Calculated properties

With HSE06, we obtain for Rb<sub>4</sub>HCl<sub>3</sub> (Cmmm) a calculated widest gap near the Fermi level of 4.709 eV and a calculated gap between filled and empty levels of 4.709 eV.